B1WC run on ordered Cd0.5Zn0.5S0.8Se0.2 [Cm, no. 8], neutral Zn monovacancy (V(Zn)) (site 2 of 5), 40-atom cell (remark: doubtful: the moment doesn't fit the electron count, so bands are partly filled on this k-mesh) finished: calculated ε(lowest unoccupied) − ε(highest occupied) = 0.000 eV, net spin magnetic moment per cell = 0.994 μB, maximum spin magnetic moment on a single atom = 0.253 μB
DFT (r2SCAN) run on Cd2Sn2PSb3 [C2], Pb substituting for Sn, 1 in 8 finished: calculated ε(lowest unoccupied) − ε(highest occupied) = 0.000 eV